Computed values

LDA gives HfWO4 (Cmmm) (under -1% of biaxial strain in the (001) plane ({001} on the underlying tetragonal axes)) an average DOS within approximately ±0.4 eV of the Fermi level of 0.645 states/eV per atom.
LDA predicts that GeSb2Te4 (R-3m) (remark: doubtful) has an average DOS within approximately ±0.2 eV of the Fermi level of 0.341 states/eV per atom.
LDA predicts that the neutral Al vacancy (VAl) in MgCuAl2 (Cmcm) (32-atom cell, from the pure elements) (remark: doubtful: it includes the strain energy of another functional's geometry) has a formation energy of 1.94 eV.
PBE gives a (110) slab of Pt3Cu (Pmmm) (4.5 Å film) an average DOS within approximately ±0.2 eV of the Fermi level of 1.523 states/eV per atom.
PBE predicts that Al6P3Sb2As (C2) has a hole conductivity effective mass (directional harmonic mean) of 0.279 mₑ, a modulus of rigidity (Hill average) of 38.35 GPa, an isotropic Young's modulus in the Voigt–Reuss–Hill (VRH) scheme of 96.46 GPa, a maximum phonon frequency at Γ (simulation cell) of 387.3 cm^-1 and an energy of mixing ΔE_mix (reference states: Al2PSb and Al2PAs, both in space group P-4m2) of 5.188 meV per atom.
PBEsol gives TiCo2Be (Fm-3m) a mean magnitude of the group velocity on the Fermi surface of 3.199 10⁵ m/s.
PBEsol gives As on the Ge site (AsGe) in Ti3Co3Ge2Si (P-62m) (25% As) (remark: doubtful) a net spin magnetisation per cell of 0.165 μ_B and a largest local spin magnetic moment μ_spin of 0.259 μ_B.
rSCAN gives a neutral Mg vacancy in wurtzite MgTe (P63mc) (36-atom cell, Te-rich) (remark: doubtful: it includes the strain energy of another functional's geometry) a formation energy of 2.33 eV.